CeRhSi2 (Cmcm) by r2SCAN+rVV10 -> density 6.82 g/cc, energy above the lowest-energy combination of other phases 14 meV per atom, atomization energy per atom 5.92 eV per atom, density of states at the Fermi level 0.93 per eV per atom
Zn16SeS15 (I-43m) by DFT-r2SCAN -> density 4.22 g/cc, energy above the lowest-energy combination of other phases 2 meV per atom, atomization energy per atom 3.17 eV per atom
Sr2CuO2Br (R-3m) by r2SCAN+rVV10 -> density 4.43 g/cc, atomization energy per atom 4.83 eV per atom